Cd₅OS₄ (I4̄, tetragonal), (210) surface plane, slab: large by the study of adsorption in HSE06+D4 (starting from r²SCAN's structures) (remark: at this coverage) => adsorption energy of H by HSE06+D4 -0.03 eV
Ti3V2Si3 (P63/mcm), (0001) surface by the study of adsorption in HSE06+D4 (starting from r²SCAN's structures) => adsorption energy of H by HSE06+D4 -1.52 eV, adsorption energy of OH by HSE06+D4 -2.29 eV, adsorption energy of H less that of OH by HSE06+D4 0.77 eV
Sc2NS (P63/mmc), (10-12) surface by the study of adsorption in HSE06+D4 (starting from r²SCAN's structures) => adsorption energy of H by HSE06+D4 -1.65 eV, adsorption energy of Cl by HSE06+D4 -4.08 eV, adsorption energy of H less that of Cl by HSE06+D4 2.44 eV
TiTa₃Nb₆ (P2₁/m, monoclinic), (311̄) surface plane by the study of adsorption in HSE06+D4 (starting from r²SCAN's structures) => adsorption energy of H by HSE06+D4 -1.25 eV, adsorption energy of CH3 by HSE06+D4 -0.55 eV, adsorption energy of H less that of CH3 by HSE06+D4 -0.71 eV
SrAg2Au4 (I4/mmm), (110) surface by the study of adsorption in HSE06+D4 (starting from r²SCAN's structures) => adsorption energy of H by HSE06+D4 -0.13 eV, adsorption energy of Cl by HSE06+D4 -1.55 eV, adsorption energy of H less that of Cl by HSE06+D4 1.42 eV
ordered Hf₀.₅Zr₀.₅N (R3̄m, rhombohedral), (101̄4) surface plane by the study of adsorption in HSE06+D4 (starting from r²SCAN's structures) => adsorption energy of H by HSE06+D4 -0.42 eV, adsorption energy of S by HSE06+D4 -1.70 eV, adsorption energy of H less that of S by HSE06+D4 1.28 eV
Sc₂HfN₃ (P3̄m1, trigonal), (101̄2) surface plane by the study of adsorption in HSE06+D4 (starting from r²SCAN's structures) => adsorption energy of H by HSE06+D4 -0.36 eV, adsorption energy of N by HSE06+D4 0.48 eV, adsorption energy of H less that of N by HSE06+D4 -0.84 eV
ThNi₅Si₃ (Pnma, orthorhombic), (100) surface plane by the study of adsorption in HSE06+D4 (starting from r²SCAN's structures) => adsorption energy of H by HSE06+D4 -0.83 eV, adsorption energy of CO by HSE06+D4 -2.059 eV, adsorption energy of H less that of CO by HSE06+D4 1.23 eV
Ti₂NbC₃ (P3̄m1, trigonal), (101̄2) surface plane by the study of adsorption in HSE06+D4 (starting from r²SCAN's structures) => adsorption energy of H by HSE06+D4 -0.47 eV
Nb₃Mo₃AlSn (R3, rhombohedral), (101̄1) surface plane by the study of adsorption in HSE06+D4 (starting from r²SCAN's structures) => adsorption energy of H by HSE06+D4 -1.24 eV, adsorption energy of N by HSE06+D4 -2.54 eV, adsorption energy of H less that of N by HSE06+D4 1.30 eV
Hf3Ti2Al3 (P63/mcm), (10-10) surface by the study of adsorption in HSE06+D4 (starting from r²SCAN's structures) (remark: on one of two sides that nearly tie) => adsorption energy of H by HSE06+D4 -1.37 eV, adsorption energy of H less that of N by HSE06+D4 2.14 eV
Hf₂Ni₂Si₃ (Cmcm, orthorhombic), (010) surface plane by the study of adsorption in HSE06+D4 (starting from r²SCAN's structures) => adsorption energy of H by HSE06+D4 -0.04 eV, adsorption energy of S by HSE06+D4 -2.04 eV, adsorption energy of H less that of S by HSE06+D4 2.00 eV